First-principles data

Na₆Cl₅Br (space group #65) ((010) plane strained biaxially by -1.5%) was studied in PBE, where its unit-cell edge length a equals 5.665 Å, its cell length b equals 17.35 Å, its c-axis length equals 5.661 Å, its mass per unit volume equals 2.358 g/cm^3, its average nearest-neighbor distance equals 2.823 Å and its shortest Na–neighbor distance in the first coordination shell equals 2.806 Å.
Sn₄S₃Se₄Te (space group #156) (+1.5% uniaxial strain parallel to [0001]) was studied in r2SCAN+D3(BJ), where its unit-cell edge length a equals 3.787 Å, its c-axis length equals 25.18 Å, its mass per unit volume equals 5.386 g/cm^3, its average nearest-neighbor distance equals 2.673 Å, its shortest S–neighbor distance in the first coordination shell equals 2.610 Å and its longest S bond length in the first coordination shell equals 2.613 Å.
IrAl₂ (space group #123) (+1% uniaxial strain parallel to [110]) was studied in PBEsol, where its unit-cell edge length a equals 4.266 Å, its c-axis length equals 2.794 Å, its mass per unit volume equals 8.039 g/cm^3, its average nearest-neighbor distance equals 2.550 Å, its shortest Al–neighbor distance in the first coordination shell equals 2.550 Å and its longest Al bond length in the first coordination shell equals 3.041 Å.
Tl3GeF7 (space group P4/mbm) (-0.8% biaxial strain in the (001) plane) was studied in r²SCAN, where its unit-cell edge length a equals 7.885 Å, its c-axis length equals 5.991 Å, its mass per unit volume equals 7.299 g/cm^3, its average nearest-neighbor distance equals 2.174 Å, its shortest Ge–neighbor distance in the first coordination shell equals 1.806 Å and its longest Ge bond length in the first coordination shell equals 1.810 Å.
Within PBEsol, In2Ga8As5Sb5 (space group Cm) (+1% biaxial strain in the (001) plane) is found to have a unit-cell edge length a of 34.92 Å, a cell length b of 4.275 Å, a c-axis length of 7.252 Å, a mass per unit volume of 5.449 g/cm^3, an average nearest-neighbor distance of 2.533 Å and a shortest As–neighbor distance in the first coordination shell of 2.445 Å.
A sheet of MoReS₂Te₂ was studied in PBEsol, where its unit-cell edge length a equals 3.241 Å, its cell length b equals 5.729 Å, its average nearest-neighbor distance equals 2.483 Å, its geometric thickness (center to center of the outermost atoms) equals 3.609 Å, its shortest Mo–neighbor distance in the first coordination shell equals 2.393 Å and its longest Mo bond length in the first coordination shell equals 2.470 Å.
GdCuPb (space group #194) was studied in PBE, where its unit-cell edge length a equals 4.643 Å, its c-axis length equals 7.569 Å, its mass per unit volume equals 10.06 g/cm^3 and its average nearest-neighbor distance equals 2.881 Å.
Within PBE, VOsGe (space group #8) is found to have a unit-cell edge length a of 12.91 Å, a cell length b of 7.149 Å, a c-axis length of 6.595 Å and a β (conventional cell) of 120.1 deg.